Computed values

r2SCAN+rVV10 run on LiInI4 (space group I-4) finished: net spin moment = 0.00 μB per atom
r²SCAN run on SrCaCu (space group P2_1/m, #11) finished: net spin moment = 0.00 μB per atom
r²SCAN run on ScRhP (space group P-62m, #189) finished: net spin moment = 0.00 μB per atom
r²SCAN run on Mn2Ni2Zn (space group I4mm, #107) finished: density ρ = 7.67 g/cm³, formation energy with respect to competing phases = 23 meV/atom, cohesive energy = 3.68 eV/atom, density of states at the Fermi energy = 0.60 per eV per atom
r2SCAN+rVV10 run on Cs3Cr2H3F6 (space group R3m, #160) finished: density ρ = 4.12 g/cm³, formation energy with respect to competing phases = 42 meV/atom, cohesive energy = 3.81 eV/atom
GGA-PBE run on SrPt3Al2 (space group P6/mmm, #191) finished: formation energy from the elements = -1.02 eV/atom
GGA-PBE run on Na4LiF5 (space group C2/m, #12) finished: mean atomic volume = 12.1 Å³/atom
r²SCAN run on LuCuS2 (space group P21/c) finished: shear modulus = 46.3 GPa, modulus of elasticity in tension = 119 GPa